Simulation summary

InGa4P2As3 (R3m), at 4 GPa by r2SCAN (remark: without LO-TO splitting) -> top zone-centre optical mode 396 cm^-1
LaFe2Al (No. 166) by PET-OMat-S (machine-learned potential) -> mean atomic volume 19.5 Å³ per atom
MnCo2FeN (No. 123) by r²SCAN+rVV10 -> enthalpy of formation -0.13 eV/atom
CsVOCl4 (C2) by N12-SX -> calculated E_g 2.59 eV
Zn2PN3 (No. 36), uniaxial strain ∥ [100]: -2% by HSE06 -> calculated lowest direct band-gap energy E_dir 4.931 eV
NiPt5Fe2 (No. 139), under biaxial strain of -1.2% in the (001) plane by LDA -> total magnetic moment per atom 1.07 μB per atom
Zr2AgZn (No. 123) by AM05 -> enthalpy of formation -0.18 eV/atom
SrCaCu2Ga2 (P-3m1) by MACE-MPA-0 (machine-learned potential) -> mean atomic volume 22.4 Å³ per atom